Simulation summary

SevenNet-l3i5 (machine-learned potential) gives FLi in Pm$\bar{3}$m (under 6 GPa pressure) a relative enthalpy (rocksalt structure taken as zero) of 265.8 meV/atom.